formula  system  theory  remark  result
amino-functionalized (001) facet of monoclinic-phase HfO$_{2}$, carrying 3.8 NH$_{2}$ bridges and 3.8 OH bridges per nm²  reacted atomic O (turned into H2NO (with NH2 from the slab, on Hf)), adsorbate coverage of 0.95 per nm²  r2SCAN on r2SCAN+rVV10 geometries  the surface is metastable, as it has a lower form; other products may be lower  shift of the vacuum level by the adsorbate (relative to the adsorbate-free surface) 0.13 eV
RuCp2 adsorbed on α-cristobalite SiO2(101) with 4.9 NH2 per nm²  adsorbed without dissociation, 0.61/nm²  r2SCAN+rVV10  not checked against measurements; the surface is metastable, as it has a lower form  adsorption energy (negative if bound) -0.78 eV